r2SCAN predicts that NbInPb (space group Cmcm) has a ΔE_f of 0.18 eV/atom. LDA gives Al4CSO3 (space group Cmc2_1) a ΔE_f of -2.17 eV/atom. r2SCAN gives ZrNi3B (space group Pm-3m) a ΔE_f of -0.31 eV/atom. r2SCAN+rVV10 predicts that Mo2GaC (space group R3m) has a ΔE_f of -0.16 eV/atom. r2SCAN+rVV10 predicts that ScNi4Ga (space group Cmmm) (remark: doubtful: it includes the strain energy of another functional's geometry) has a ΔE_f of -0.45 eV/atom. PBEsol gives AgIn3Sb2Te2 (space group P-4m2) a ΔE_f of -0.14 eV/atom. vdW-DF3-opt2 gives PbZnSn2Se4 (space group C2/m) (remark: doubtful: it includes the strain energy of another functional's geometry) a ΔE_f of -0.44 eV/atom. PBEsol gives Nb3Rh (space group P4/mmm) a ΔE_f of -0.23 eV/atom. SevenNet-l3i5 (machine-learned potential) predicts that In2GaAlN4 (space group R3m) has a ΔE_f of -0.36 eV/atom. MACE-MPA-0 (machine-learned potential) predicts that VHf2MoC4 (space group Pmmm) has a ΔE_f of -0.51 eV/atom. HSE06 gives Zr6InSi (space group Pm-3) a ΔE_f of -0.27 eV/atom. PBEsol predicts that LiAu2ZnAl (space group P3m1) has a ΔE_f of -0.41 eV/atom. Experiment gives LaSi (Pnma) a formation enthalpy of -130 kJ/mol (298 K). PBEsol predicts that FeB-type lanthanum monosilicide (space group Pnma) has a ΔE_f of -0.77 eV/atom. HSE06 predicts that MoCo2NiAl2 (space group I4mm) (remark: doubtful: it relaxed to a cell whose proportions differ from the given one's by over 8%) has a ΔE_f of -0.41 eV/atom. r2SCAN gives Mg2NiAg (space group Fm-3m) a ΔE_f of -0.11 eV/atom. PBEsol predicts that Ta4CrRu3N4 (space group I4mm) has a ΔE_f of -0.71 eV/atom. r2SCAN gives BeHg3Te4 (space group P-43m) a ΔE_f of -0.24 eV/atom. LDA predicts that VCu3 (space group Pm-3m) has a ΔE_f of 0.30 eV/atom. PBEsol gives Sc2ZrMg (space group Pmm2) a ΔE_f of 0.05 eV/atom. LDA gives Ga2Al5P7 (space group Imm2) (remark: doubtful: it includes the strain energy of another functional's geometry) a ΔE_f of -0.57 eV/atom. optPBE-vdW predicts that CsBaBr3 (space group Pnma) has a ΔE_f of -2.39 eV/atom. rev-vdW-DF2 predicts that Ti2CAs (space group P6_3/mmc) has a ΔE_f of -0.98 eV/atom. r2SCAN predicts that Cs2KAg3C6 (space group C2/m) has a ΔE_f of 0.27 eV/atom. SG4 gives Ti4CN2 (space group I4/mmm) a ΔE_f of -1.40 eV/atom. r2SCAN predicts that Li3YSc2S3Te3 (space group P31m) has a ΔE_f of -1.71 eV/atom. MS1 predicts that InGaAl2Sb4 (space group Pmm2) has a ΔE_f of -0.18 eV/atom. PBEsol gives HfPdCuGa2 (space group I-4m2) a ΔE_f of -0.38 eV/atom. r2SCAN predicts that CsLaSTe (space group R3m) has a ΔE_f of -1.96 eV/atom. PBEsol+D3 gives Cs2SiGeH6 (space group Pm) a ΔE_f of -0.19 eV/atom. LDA gives BaSc2Y (space group P4/mmm) (remark: doubtful: it includes the strain energy of another functional's geometry) a ΔE_f of 0.30 eV/atom. PET-OMat-S (machine-learned potential) gives aluminum monotelluride (AlTe) (space group R3m) (remark: doubtful: it includes the strain energy of another functional's geometry) a ΔE_f of -0.37 eV/atom. PET-MAD-S 1.6 (machine-learned potential) predicts that HfW2N2 (space group Immm) has a ΔE_f of -0.62 eV/atom.